According to Meep, on r²SCAN with the gap of HSE06, Ta2HfBa3S9 in P63/mmc, #194 has a wire-grid polarizer extinction ratio at 248 nm of 32.5 dB and a wire-grid polarizer transmittance at 248 nm of 45 %.

At the HSE06 level, Pt3Zr3Sb4 in I-43d, #220 shows a calculated VBM–CBM gap of 1.09 eV.